According to GGA-PBEsol, gold as a solute on the (100) face of Cu in Fm-3m (non-reconstructed (9 -1 1) slab, steps ∥ [011], 11.4 Å terraces, 7.6 Å of step per Au atom) (remark: the same calculation in r2SCAN+rVV10 missed its lab check; the binding is too near zero to tell its sign) has a step-edge binding energy Eb (most favourable terrace site to most favourable step site, positive for attraction to the step) of 0.03 eV, a step energy change Δβ per unit length (Au moved from terrace to step) of -4 meV/Å, a log₁₀(θ_step/θ_terrace) for the most favorable step and terrace sites in the dilute Boltzmann limit at 25 °C of 0.6, a log₁₀(θ_step/θ_terrace) for the most favorable step and terrace sites in the dilute Boltzmann limit at 200 °C of 0.4 and a log₁₀(θ_step/θ_terrace) for the most favorable step and terrace sites in the dilute Boltzmann limit at 400 °C of 0.3.